Task: estimate the DFT (r2SCAN) result for bulk GaSb (F-43m) in which 1.56% of the gallium sites are occupied by beryllium (impurity density 2.7×10²⁰ cm⁻³) (periodically arranged neutral impurities, cell dimensions from r2SCAN+rVV10 for the undoped crystal, no spin-orbit interaction) (remark: the same calculation in HSE06 missed its lab check).
Answer: calculated change in Eg on adding as many holes to the undoped host in jellium 0.000 eV, increase in the optical gap ΔEg,opt (undoped host, equal hole density in jellium) 0.308 eV, hole effective mass from the plasma frequency (undoped host in jellium, same p) 0.305 m_e and unscreened plasma energy Ep of the host crystal with the same hole density compensated by jellium instead of dopant ions 1.12 eV